First-principles data

DFT-r2SCAN predicts that Cs2LaPd5As2 [I4/mmm] has a magnetization M of 0.0 Bohr magnetons per atom.
DFT-r2SCAN gives Cd2HfSiO6 [P21/c, no. 14] a magnetization M of 0.0 Bohr magnetons per atom.
r2SCAN+rVV10 predicts that cadmium chloride (CdCl2) [Pnnm, no. 58] has a magnetization M of 0.0 Bohr magnetons per atom.
DFT-r2SCAN gives Ce3C2N [P-3m1, no. 164] (remark: the magnetic order is undecided) a magnetization M of 0.0 Bohr magnetons per atom.
DFT-HSE06 gives Sc2(CN2)3 [R-3c, no. 167] a magnetization M of 0.0 Bohr magnetons per atom.
DFT-r2SCAN gives Zr2Re7N14 [Ama2] a magnetization M of 0.0 Bohr magnetons per atom.
DFT-r2SCAN gives orthorhombic SrSnO3 [Pnma, no. 62] a magnetization M of 0.0 Bohr magnetons per atom.
DFT-r2SCAN gives Hf3Au4Sn4 [I-42m] a magnetization M of 0.0 Bohr magnetons per atom.
DFT-r2SCAN predicts that tantalum copper phosphide (TaCu7P4) [P-43m, no. 215] has a magnetization M of 0.0 Bohr magnetons per atom.
DFT-r2SCAN predicts that Zr10Ta7C16O2 [P-3m1] has a magnetization M of 0.0 Bohr magnetons per atom.
DFT-r2SCAN gives Ba2SmSbO6 [Fm-3m] (remark: 4f moments left out) a magnetization M of 0.0 Bohr magnetons per atom.
DFT-r2SCAN predicts that thallium rhodium ruthenium oxide (Tl4RhRu3O14) [Pmma, no. 51] (remark: the magnetic order is undecided) has a magnetization M of 0.0 Bohr magnetons per atom.
DFT-r2SCAN gives TiRh2Cu [P42/mmc] a magnetization M of 0.0 Bohr magnetons per atom.
DFT-r2SCAN gives SnGeTeSe [P63mc] a magnetization M of 0.0 Bohr magnetons per atom.
DFT-r2SCAN predicts that cesium palladium gold iodide (Cs2PdAuI5) [P4/mmm, no. 123] has a magnetization M of 0.0 Bohr magnetons per atom.
r2SCAN+U gives BiVO5 [C2/c] a magnetization M of 0.0 Bohr magnetons per atom.